Calculated properties

Calculations on RuFeSr2O6 [Fm-3m] with r²SCAN yield a Hill shear modulus of 93.58 GPa, a Hill-averaged Young's modulus of 237.3 GPa, a largest local magnetic moment (spin contribution) of 3.978 μ_B, a ΔE_mix vs. Pm-3m SrFeO3 and Pm-3m SrRuO3 of -48.96 meV/atom, a Voigt-Reuss-Hill Poisson ratio ν_VRH of 0.268 and a polycrystalline longitudinal elastic wave velocity v_l of 7.100 km s⁻¹.